First-principles data

When CaNiBN (space group No. 129) is calculated with DFT (LDA), the computed VBM–CBM gap is 0.00 eV.

We ran DFT (r2SCAN) on Mn5Ge (space group No. 164) and found that its net spin moment is 3.07 μB/atom.

When Al3GaS4Se2 (space group No. 8) is calculated with DFT (PBEsol) (remark: doubtful), the mh* (harmonic average over directions) is 1.903 m_e.

When CaY2SbN (space group P4/mmm) is calculated with PET-MAD-S 1.6 (machine-learned potential), the formation energy is -1.24 eV/atom.

We ran CAM-B3LYP on InHOSe (space group No. 11) (on the lattice of LuHOSe) and found that its computed VBM–CBM gap is 3.04 eV.

We ran DFT (PBEsol) on Al3BP3Sb (space group No. 38) and found that its mh* (harmonic average over directions) is 0.294 m_e, its G_Hill is 50.25 GPa, its Young's modulus (Voigt–Reuss–Hill average) is 126.4 GPa, its ν (Hill average) is 0.258 and its Vickers hardness HV from an empirical formula is 7.588 GPa.

We ran PET-MAD-S 1.6 (machine-learned potential) on Ag2HgGeSe2Te2 (space group Fmm2) and found that its formation energy is -0.18 eV/atom.

When Ta6CN5 (space group No. 38) is calculated with N12, the density of electronic states g(E) within roughly 0.4 eV on either side of the Fermi level is 0.126 states/eV per atom.